First-principles data

Calculations on the Al4AuPtBa2(010) surface (Amm2, #38) (4.3 Å thick) with r2SCAN yield a work function of 1.98 eV.
Calculations on the Cu7Ag3(101) surface (P4/mmm, #123) (5.6 Å thick) with PBEsol yield a work function of 4.53 eV.
Calculations on the iridium monoboride(010) surface (Pnma, #62) (5.7 Å thick) with r2SCAN yield a work function of 5.06 eV.
Calculations on a slab model of the (010) surface of NiY2Ge (around 8 Å in thickness, indices relative to the ordered structure's axes) with PBEsol yield a work function of 3.33 eV.
Calculations on the MnSrSi(100) surface (P4/nmm, #129) (7.9 Å thick) with r2SCAN (remark: doubtful) yield a work function of 2.95 eV.
With HSE06, we obtain for the Al3Ag5(100) surface (C2/m, #12) (13.9 Å thick) a work function of 4.20 eV.
Calculations on the Cu2Ni3Co(110) surface (P4mm, #99) (5.2 Å thick) with LDA yield a work function of 5.01 eV.
With PBEsol, we obtain for the molybdenum hemicarbide(010) surface (Pnnm, #58) (5.2 Å thick) a work function of 3.75 eV. When Mo2C (phase not stated) is measured, the work function is 4.74 eV.
With WC, we obtain for the Y2Mg(110) surface (P4/mmm, #123) (7.8 Å thick) a work function of 2.48 eV.
With r2SCAN, we obtain for the Al2CuNi3Hf2(11-20) surface (P3m1, #156) (6.1 Å thick) a work function of 4.56 eV.
With PBEsol, we obtain for the Ta2Ge(100) surface (Pnma, #62) (13.6 Å thick) a work function of 3.68 eV.
Calculations on the LaSrO4(010) surface (Cm, #8) (4.1 Å thick) with PBEsol yield a work function of 4.37 eV.
With TM, we obtain for the SnLa(001) surface (Cmcm, #63) (6.6 Å thick) a work function of 3.09 eV.
Calculations on the MoV2Ge6(001) surface (C222, #21) (19.7 Å thick) with HSE12s (remark: doubtful) yield a work function of 4.67 eV.
Calculations on the (10-10) surface of LaIr (P63/mmc) (11.5 Å film) with HSE06 yield a work function of 2.04 eV.
With PBEsol, we obtain for the Ag3Pt(311) surface (Pm-3m, #221) (7.3 Å thick) a work function of 4.77 eV.
With PBEsol, we obtain for a (10-10) film of Pd2AuCuSn4 (about 11 Å thick) a work function of 4.31 eV.
With BEEF-vdW, we obtain for the Ga2NiRhLa(100) surface (P4/nmm, #129) (4.3 Å thick) a work function of 2.91 eV.
Calculations on the LaMg4Ca3(110) surface (P4/mmm, #123) (13.8 Å thick) with r2SCAN+SOC yield a work function of 3.12 eV.
With PBEsol, we obtain for the (101) surface of Fe2CoB2 (P4/mbm) (3.8 Å film) a work function of 4.71 eV.
With r2SCAN, we obtain for the BiRu2Sc(110) surface (Fm-3m, #225) (6.8 Å thick) a work function of 3.98 eV.
Calculations on the Ag2PO4(001) surface (Fddd, #70) (5.9 Å thick) with HSE06 yield a work function of 8.26 eV.
With PBEsol, we obtain for the RuZr5(100) surface (C2/m, #12) (5.1 Å thick) a work function of 3.62 eV.
With rVV10, we obtain for an ultrathin sheet of MnSbTe (P3m1, #156) (2 ML) (remark: doubtful) a work function of 4.89 eV.